O at the Σ7 (21-30)[0001] symmetric tilt grain boundary in hcp Ru, interstitial, 3.28 solute atoms per nm² by LAK + Landauer transport (remark: the same calculation in r2SCAN missed its lab check on pure metals' clean boundaries) => added area-specific resistance vs. the undoped boundary 0.168 fΩ m², area-specific resistance 0.747 fΩ m², mean probability of electron backscattering at the interface 52.3 %, area-normalized Landauer conductance 0.6997 ×10¹⁵ S/m²
O-doped Σ5 (310)[001] symmetric tilt grain boundary in bcc Mo, interstitial solute, areal density 6.37 nm⁻² by PBEsol + Landauer transport (remark: the same calculation in r2SCAN missed its lab check on pure metals' clean boundaries) => added area-specific resistance vs. the undoped boundary 0.302 fΩ m², area-specific resistance 0.939 fΩ m², mean probability of electron backscattering at the interface 54.3 %, area-normalized Landauer conductance 0.5783 ×10¹⁵ S/m²
H at the Σ3 (112)[1-10] symmetric tilt grain boundary in fcc Cu, interstitial, 1.6 solute atoms per nm² by LAK + Landauer transport (remark: the same calculation in r2SCAN missed its lab check on pure metals' clean boundaries; may not be converged) => added area-specific resistance vs. the undoped boundary 0.046 fΩ m², area-specific resistance 0.156 fΩ m², mean probability of electron backscattering at the interface 14.9 %, area-normalized Landauer conductance 0.9578 ×10¹⁵ S/m²